DFT results

According to r²SCAN, half-Heusler LiCdP in No. 216 has a density ρ of 4.42 g/cm3, an energy relative to competing phases of -83 meV/atom and an E_coh per atom of 2.58 eV per atom.